Calculated properties

According to TASK, oxygen vacancy near the a-Al2O3/a-In3GaZn2O8 interface (a-Al2O3 side of interface 1, d = 1.3 Å) (remark: one site in one model; one charge is only metastable; the defect moves or rebonds away from this site; a lower state of another sort isn't counted; a lower structure may be missing; the same calculation in HSE06 missed its lab check) has a thermodynamic charge-state transition energy (+2/+1) measured from the valence band top of amorphous In3GaZn2O8 of 2.76 eV and a thermodynamic charge-state transition energy (+2/0) measured from the valence band top of amorphous In3GaZn2O8 of 2.34 eV.